Simulation summary

TiTa10Nb3C7 (space group P3), pair: Nb Ta; a learned potential; lowest two-atom swap energy from a machine-learned potential (MLIP-relaxed cells, no DFT relaxation): 0.00 eV; ΔE of the lowest-energy other atomic arrangement vs. the reference crystal by machine-learning force field (minimal cells, or any cell if clearly more stable than the reference, MLFF-relaxed and not DFT-relaxed): 0.0 meV/atom
Ge3SiO8 (space group Cmmm), pair: Ge Si; a learned potential; lowest two-atom swap energy from a machine-learned potential (MLIP-relaxed cells, no DFT relaxation): 0.03 eV; ΔE of the lowest-energy other atomic arrangement vs. the reference crystal by machine-learning force field (minimal cells, or any cell if clearly more stable than the reference, MLFF-relaxed and not DFT-relaxed): 0.0 meV/atom
Ba3LaLu2ScO9 (space group No. 146), pair: Lu Sc; a learned potential; lowest two-atom swap energy from a machine-learned potential (MLIP-relaxed cells, no DFT relaxation): -0.17 eV; ΔE of the lowest-energy other atomic arrangement vs. the reference crystal by machine-learning force field (minimal cells, or any cell if clearly more stable than the reference, MLFF-relaxed and not DFT-relaxed): -6 meV/atom
Ti2Nb2V3Zn5 (space group No. 187), pair: V Zn; a learned potential; lowest two-atom swap energy from a machine-learned potential (MLIP-relaxed cells, no DFT relaxation): 0.25 eV; ΔE of the lowest-energy other atomic arrangement vs. the reference crystal by machine-learning force field (minimal cells, or any cell if clearly more stable than the reference, MLFF-relaxed and not DFT-relaxed): 26 meV/atom
LaRu2RhB2 (space group No. 65), pair: Rh Ru; a learned potential; lowest two-atom swap energy from a machine-learned potential (MLIP-relaxed cells, no DFT relaxation): 0.02 eV; ΔE of the lowest-energy other atomic arrangement vs. the reference crystal by machine-learning force field (minimal cells, or any cell if clearly more stable than the reference, MLFF-relaxed and not DFT-relaxed): -2 meV/atom
YHfN2 (space group No. 166), pair: Hf Y; a learned potential; lowest two-atom swap energy from a machine-learned potential (MLIP-relaxed cells, no DFT relaxation): 0.58 eV; ΔE of the lowest-energy other atomic arrangement vs. the reference crystal by machine-learning force field (minimal cells, or any cell if clearly more stable than the reference, MLFF-relaxed and not DFT-relaxed): 32 meV/atom
NaPb2Mn2V3O12 (space group No. 142), pair: Na Pb; a learned potential; lowest two-atom swap energy from a machine-learned potential (MLIP-relaxed cells, no DFT relaxation): -0.10 eV; ΔE of the lowest-energy other atomic arrangement vs. the reference crystal by machine-learning force field (minimal cells, or any cell if clearly more stable than the reference, MLFF-relaxed and not DFT-relaxed): -3 meV/atom
Sr2YN2 (space group No. 164), pair: Sr Y; a learned potential; lowest two-atom swap energy from a machine-learned potential (MLIP-relaxed cells, no DFT relaxation): 0.81 eV; ΔE of the lowest-energy other atomic arrangement vs. the reference crystal by machine-learning force field (minimal cells, or any cell if clearly more stable than the reference, MLFF-relaxed and not DFT-relaxed): 162 meV/atom
YZrPd6 (space group No. 225), pair: Y Zr; a learned potential; lowest two-atom swap energy from a machine-learned potential (MLIP-relaxed cells, no DFT relaxation): -0.16 eV; ΔE of the lowest-energy other atomic arrangement vs. the reference crystal by machine-learning force field (minimal cells, or any cell if clearly more stable than the reference, MLFF-relaxed and not DFT-relaxed): -8 meV/atom
Ti4RuOs3 (space group Im-3m), pair: Os Ru; a learned potential; lowest two-atom swap energy from a machine-learned potential (MLIP-relaxed cells, no DFT relaxation): 0.00 eV; ΔE of the lowest-energy other atomic arrangement vs. the reference crystal by machine-learning force field (minimal cells, or any cell if clearly more stable than the reference, MLFF-relaxed and not DFT-relaxed): 0.0 meV/atom
NaLiB2C2 (space group P63/mmc), pair: Li Na; a learned potential; lowest two-atom swap energy from a machine-learned potential (MLIP-relaxed cells, no DFT relaxation): 0.71 eV; ΔE of the lowest-energy other atomic arrangement vs. the reference crystal by machine-learning force field (minimal cells, or any cell if clearly more stable than the reference, MLFF-relaxed and not DFT-relaxed): 5 meV/atom